First-principles data

With r2SCAN with HSE06 band edges, we obtain for a Sr-on-La antisite defect in La₂O₄Sr (space group Fd-3m, cubic) (remark: further charges may be stable) a charge-state transition level (0/-1) referenced to the VBM of 0.88 eV and a charge-state transition level (0/-1) under the CBM of 4.26 eV.
With DFT-r2SCAN, we obtain for the (011) surface of LaVO4 (space group P21/c) (ending in O over O and LaV) a displacement of surface oxygen atoms away from the middle of the slab of -0.06 angstrom.
With DFT-HSE06, we obtain for a (100)-oriented surface of IrPSb (space group P2₁/c, monoclinic) (Sb-terminated, with Ir beneath, from the bulk band edges) a VBM depth below vacuum of 5.14 eV.
Calculations on a substitutionally disordered alloy of AgAlSSe (space group I-42d, tetragonal) with DFT-r2SCAN yield a formation energy of -0.82 eV per atom.
Calculations on a (010)-oriented surface of As₄Ba₃Cd₂ (space group C2/m, monoclinic) (As4Ba3Cd2-terminated, with As4Ba3Cd2 beneath) with r2SCAN+rVV10 yield a WF of 3.26 eV.
With DFT-r2SCAN, we obtain for a pair made of Hf-site Mg and Hf-site Sn in monoclinic hafnium oxide (space group P2₁/c, monoclinic) a metastable charge-state transition level (0/-1) referenced to the VBM of 0.80 eV, a metastable charge-state transition level (-1/-2) referenced to the VBM of 0.36 eV, a metastable charge-state transition level (-2/-3) referenced to the VBM of 4.27 eV and a metastable charge-state transition level (-3/-4) referenced to the VBM of 3.85 eV.
With DFT-r2SCAN, we obtain for a pair made of Al-site Ca and a vacant Al site in α-alumina (remark: Ca_Al–v_Al(0) can rearrange into a lower defect; Ca_Al–v_Al(-1) can rearrange into a lower defect; Ca_Al–v_Al can rearrange into a lower defect) a charge-state transition level (0/-1) referenced to the VBM of 0.99 eV.
With r2SCAN with HSE06 band edges, we obtain for Sn-site vanadium in Cd₂GeP₄Sn (space group I-4, tetragonal) an E_ZPL (hole capture, initial charge -1) of 0.72 eV, a relaxation energy for hole capture in charge state -1 of 0.10 eV, a luminescence peak if a centre of charge -1 captures a hole radiatively of 0.61 eV and a PL FWHM (300 K, hole capture, initial charge -1) of 0.17 eV.
With r2SCAN with HSE06 band edges, we obtain for a vacant Si site in pectolite (Ca₂HNaO₉Si₃) (Wyck. 2i, x/a = 0.15, y/b = 0.55, z/c = 0.78) a charge-state transition level (-1/-2) referenced to the VBM of 3.05 eV, a charge-state transition level (-1/-2) under the CBM of 3.71 eV, a charge-state transition level (-2/-4) referenced to the VBM of 4.13 eV and a charge-state transition level (-2/-4) under the CBM of 2.63 eV.
Calculations on a (10-11)-oriented surface of Ba₄O₆Zr (space group R-3c, rhombohedral) (O-terminated, with Zr beneath, from the bulk band edges) with DFT-HSE06 yield a VBM depth below vacuum of 5.79 eV.
With DD-RSH-CAM, we obtain for K vacancy in KZr(HPO4)(PO4) (space group P2/c) (site 2e at 0 0.02 0.25) (remark: further charges may be stable) a charge-state transition level (0/-1) referenced to the VBM of 2.90 eV and a charge-state transition level (0/-1) under the CBM of 6.20 eV.
With r2SCAN+U, we obtain for a (110)-oriented surface of MgNiO₄Sn (space group Imma, orthorhombic) (terminated by a half-occupied layer of Mg, with NiSnO₄ beneath) a surface energy of 1.38 J m⁻².
With DFT-r2SCAN, we obtain for a neutral vacant O site in Gd₂GeO₅ (space group P2₁/c, monoclinic) (4e site (0.39, 0.7, 0.49), under O-rich conditions) a formation energy before geometry optimization of 4.35 eV and a Δμ_tot of 0.0 μ_B.
Calculations on interstitial Fe in zinc-blende GaAs (space group F-43m) with DD-RSH-CAM (remark: further charges may be stable) yield a PL FWHM (300 K, hole capture, initial charge +1) of 0.25 eV.
Calculations on Ge-site Ga in ordered Ge₀.₁₈₇₅Si₀.₈₁₂₅ (space group P1, triclinic) (site at 0.5 0.82 0.06, multiplicity 1, Wyckoff letter a) with r2SCAN with HSE06 band edges yield a charge-state transition level (0/-1) referenced to the VBM of 0.03 eV and a charge-state transition level (0/-1) under the CBM of 1.07 eV.
With DFT-r2SCAN, we obtain for a (110)-oriented surface of Cd₂CuInS₄ (space group I-42m, tetragonal) (CuInS₂-terminated, with S beneath, from the bulk band edges) a VBM depth below vacuum of 5.38 eV.